{"compound": "O at the Cu(111)/Mo(110) coincidence interface", "system": "interfacial solute density of one atom per 1.11 nm², 10:8 surface cells in coincidence at 5.3°, molybdenum layer strained by 0.3% and -1.7%", "method": "DFT (r2SCAN)", "remark": "not checked against measurements; an idealized interface, with no sites tried inside the Mo; the conductor would break within itself first", "free-surface segregation energy from an interstitial site in bulk Cu (negative if bound) (solute on the Mo fracture surface) [eV]": -4.32}
{"compound": "hydrogen segregated at the Cu(111)∥N-terminated wz-AlN(0001̄) coincidence interface", "system": "areal solute density 1/0.72 nm⁻², commensurate 13:9 surface cells, θ = 13.9°, ε(AlN) = -2.2%, -2.2%", "method": "DFT (r2SCAN)", "remark": "not checked against measurements; an idealized interface, with no sites tried inside the AlN; the cell's two interfaces act on each other across the thin layer; the fracture surfaces are metastable; the conductor would break within itself first", "free-surface segregation energy from an interstitial site in bulk Cu (negative if bound), solute on the Cu fracture surface [eV]": -0.71}